SevenNet-l3i5 (machine-learned potential) gives PdCo5 [P-6m2] a V/N of 11.8 Å^3/atom.
SCAN+rVV10 gives a two-dimensional structure of PbAt2 an electron affinity (EA) of 3.87 eV.
PET-OMat-S (machine-learned potential) predicts that Cu2ScZrSi2 [Pmn2_1] (2 + 2 superlattice) has a bulk modulus K of 128 GPa.
r²SCAN+rVV10 predicts that a two-dimensional structure of CoSe (cobalt monoselenide) (two layers, parallel, Se over a hollow) has a density of states N(E) averaged over approximately E_F ± 0.2 eV of 0.853 states/eV per atom and a bilayer binding energy of 0.359 J m⁻².